Calculated properties

optB88-vdW run on rock-salt TlBr in Fm-3m, (001) surface, 10.2 Å film finished: ionization energy = 5.65 eV